Simulation summary

DFT-LDA gives IrTi₃ (Fm3̄m) a near-Fermi-level density of states (DOS, window half-width ≈ 0.2 eV) of 1.428 states/eV per atom and a ⟨vF⟩ of 3.392 10⁵ m/s.